Calculated properties

Compound, System, Theory, Remark, Ru Bader charge (ground state) [e], "Bader charge on Ru in the core-hole state, including the charge of the hole [e]"
bare Ru(0001), "surface Ru atom (bonded to 9 Ru, and to C of the adsorbate; 0.1 Å above the adsorbate-free surface's top heavy atom) beside the adsorbed product of the step Cu(acac)2 → Cu(acac)* + acac*, coverage 0.99 per nm²", r2SCAN on r2SCAN+rVV10 geometries, the product may have lower forms, 0.07, -0.22